Computed values

RuIrP (space group F-43m)
functional: PBEsol
ρ: 12.88 g cm⁻³
electronic density of states at the Fermi level N(E_F): 0.83 per eV per atom